Simulation summary

crystal & case & method & remark & result \\
\hline
amorphous indium-zinc oxide (1:3 In:Zn) & O atom (of those within 4 Å) whose 1s level changes most at an O vacancy holding one H (charge +1) & r²SCAN & such values missed their lab check; a learned potential made the glass; some sites aren't minima in HSE06; some sites include a lasting rearrangement of the glass & mean magnitude of the ¹⁷O quadrupolar coupling constant C_Q over 21 sites 2.89 MHz; ¹⁷O NMR quadrupolar coupling magnitude abs(C_Q), lowest of 21 sites 1.16 MHz; maximum magnitude of the ¹⁷O quadrupolar coupling constant C_Q over 21 sites 5.04 MHz; 1σ spread in the magnitude of C_Q(¹⁷O) across 21 sites 1.00 MHz; mean abs(C_Q) of ¹⁷O bonded to 2 In and 2 Zn (4 sites) 3.44 MHz; mean abs(C_Q) of ¹⁷O bonded to 1 In and 3 Zn (10 sites) 2.80 MHz \\
non-crystalline InGaZnO₄ & O atom (of those within 4 Å) whose 1s level changes most at interstitial H (charge -1) & HSE06 on r2SCAN geometries & such values missed their lab check; a learned potential made the glass; some sites aren't minima in HSE06; some sites include a lasting rearrangement of the glass; most sites probably have a lower form & mean abs(C_Q) of ¹⁷O bonded to 1 In and 2 Ga (4 sites) 5.19 MHz; mean magnitude of the nuclear quadrupole coupling constant C_Q of ¹⁷O over the 5 sites bonded to 1 In, 1 Ga and 1 Zn 4.55 MHz \\
amorphous phase of In-Ga-Zn-O with 1:3:6 cation stoichiometry & O atom (of those within 4 Å) whose 1s level changes most at interstitial H (charge -1) & r²SCAN & such values missed their lab check; a learned potential made the glass; some sites include a lasting rearrangement of the glass; most sites probably have a lower form & mean abs(C_Q) of ¹⁷O bonded to 1 Ga and 3 Zn (7 sites) 2.85 MHz; mean magnitude of the nuclear quadrupole coupling constant C_Q of ¹⁷O over the 3 sites bonded to 1 In, 1 Ga and 1 Zn 4.57 MHz; mean absolute value of C_Q(O-17) over the 3 sites bonded to 4 Zn 1.88 MHz \\